Calculated properties

InP/MgSe heterojunction on InP(110); HSE06 + SOC; hole barrier from the first layer into the second: 1.398 eV; calculated first layer's gap: 1.384 eV; calculated second layer's gap: 3.533 eV
film of PdTe₂ on α-Ga₂O₃ (0001); r²SCAN with HSE06 band edges (remark: this method failed its lab check); electron barrier: 2.66 eV; hole barrier: 1.97 eV
Pb (111)/wolframite-structured MgWO₄ (010) interface; r²SCAN+rVV10 with HSE06 band edges; electron barrier: 0.83 eV
monoclinic TaAs₂ (201̄)/cubic TaN (100); r²SCAN+rVV10; work of separation: 1.99 J/m²; shortest distance across: 2.56 Å; contact potential: 1.99 eV
film of ErSi on diamond (110); r²SCAN; interface energy: 3.58 J/m²
Pbcn FeAl3Si2(001) on Pbam PbZrO3(001); r²SCAN+rVV10; shortest distance across: 1.80 Å; interface dipole: 2.45 eV
film of Ti₃Ga on AlGaAs₂ (001); r²SCAN with HSE06 band edges (remark: this method failed its lab check); electron barrier: 0.77 eV; hole barrier: 0.97 eV
film of hexagonal Pm (0001) on perovskite LaLuO₃ (111); r²SCAN+rVV10 with HSE06 band edges (remark: this method failed a lab check: a barrier's change between two metals on one substrate; 4f levels left out); electron barrier: 2.09 eV; hole barrier: 4.47 eV
film of ScCo₂ on α-Ga₂O₃ (0001); r²SCAN with HSE06 band edges (remark: this method failed its lab check); electron barrier: -0.01 eV; hole barrier: 4.63 eV
film of YB₁₂ on AlN (101̄0); r²SCAN; interface energy: 2.74 J/m²
P63/mmc BN(0001) on I4/mmm WSi2(110); r²SCAN+rVV10 (remark: an idealized interface; this method failed its lab check); inverse interface capacitance with relaxed ions: -3.9 m²/F; added equivalent oxide thickness with relaxed ions: -1.4 Å
kesterite Cu₂ZnSnS₄ (001)/orthorhombic La₃TaO₇ (100); r²SCAN+rVV10; work of separation: 1.75 J/m²; shortest distance across: 2.02 Å; interface dipole: 2.97 eV
Tl (0001)/fluorite-structured CaF₂ (110) interface; r²SCAN+rVV10; spacing: 2.95 Å
Ge(001)/NiGe(010) heterointerface with Bi atoms occupying Ge sites, 1.55×10¹⁴ per cm²; r²SCAN (remark: the reference site may not be converged; an idealized interface; this method failed its lab check); segregation energy (from the interior of Ge): -1.03 eV; segregation energy (from the interior of NiGe): -0.94 eV; partition energy (inside NiGe less inside Ge): -0.09 eV
Si(111)/Y₃Si₅(0001) heterointerface with N atoms occupying Si sites, 1.3×10¹⁴ per cm²; r²SCAN (remark: another sort of site lies lower; a lone dopant may differ; an idealized interface; this method failed its lab check); energy relative to the main interface site (as an interstitial, in the interior of Si): 1.76 eV; energy relative to the main interface site (in place of Si, in the interior of Si): 1.81 eV; energy relative to the main interface site (in place of Si, in the sixth atomic layer of Si): 1.74 eV; energy relative to the main interface site (in place of Si, in the third atomic layer of Si): 1.50 eV; energy relative to the main interface site (in place of Si, in the first atomic layer of Si): 1.65 eV; energy relative to the main interface site (as an interstitial, in the interface): -1.03 eV
IrO2 on β-Ga2O3(100); r²SCAN; interface energy: 1.56 J/m²